wurtzite BP, gap: HSE06, wavelength: 589, thickness: 500 by r²SCAN with independent particles and HSE06's gap, at 589 nm -> refractive index at 589 nm, if that lies below the direct gap 2.95, birefringence at 589 nm, if that lies below the direct gap 0.083
normal spinel Mg2SnO4, gap: HSE06, wavelength: 589, thickness: 500 by r²SCAN with independent particles and HSE06's gap, at 589 nm -> refractive index at 589 nm, if that lies below the direct gap 1.86, birefringence at 589 nm, if that lies below the direct gap 0.000
ordered Sn0.5Ge0.5O2 (Pbcn, no. 60), gap: HSE06, wavelength: 589, thickness: 500 by r²SCAN with independent particles and HSE06's gap, at 589 nm -> refractive index at 589 nm, if that lies below the direct gap 1.97, birefringence at 589 nm, if that lies below the direct gap 0.041
TlZnScSe3 (R3m), gap: HSE06, wavelength: 589, thickness: 500 by r²SCAN with independent particles and HSE06's gap, at 589 nm -> refractive index at 589 nm, if that lies below the direct gap 3.13, birefringence at 589 nm, if that lies below the direct gap 0.229
Gd12Ga4O23 (Pm, no. 6), gap: HSE06, wavelength: 589, thickness: 500 by r²SCAN with independent particles and HSE06's gap, at 589 nm -> refractive index at 589 nm, if that lies below the direct gap 2.09, birefringence at 589 nm, if that lies below the direct gap 0.030
Na2Li2Sr2CaSi2N6 (Cm, no. 8), gap: HSE06, wavelength: 589, thickness: 500 by r²SCAN with independent particles and HSE06's gap, at 589 nm -> refractive index at 589 nm, if that lies below the direct gap 2.17, birefringence at 589 nm, if that lies below the direct gap 0.109
Hg2Ta2O7 (Fd-3m, no. 227), gap: HSE06, wavelength: 589, thickness: 500 by r²SCAN with independent particles and HSE06's gap, at 589 nm -> refractive index at 589 nm, if that lies below the direct gap 2.44, birefringence at 589 nm, if that lies below the direct gap 0.000